## diamond cubic silicon, substitutional B dopant next to a substitutional Ga dopant, charge -1, spin 1/2, about C3v symmetry, nucleus: Si with 4 Si at 2.36 to 2.37 Å, 5.77 Å from the atom with the most spin, mean of 3 alike
hybrid DFT (HSE06) results
remark: probably depends on the cell's size; the isotropic part lacks core polarization
²⁹Si A-tensor principal component of least magnitude: -1.14 MHz
²⁹Si A-tensor principal component of second-largest magnitude: -1.42 MHz
²⁹Si principal hyperfine coupling constant of largest magnitude: -5.68 MHz